Simulation summary

BaBeSiO<sub>4</sub> (P6<sub>3</sub>) was studied in r2SCAN meta-GGA, where its formation energy per atom equals -3.19 eV atom⁻¹.
Within DFT (PBE), Lu<sub>3</sub>ScPt<sub>5</sub> (P-62m) is found to have a formation energy per atom of -1.14 eV atom⁻¹.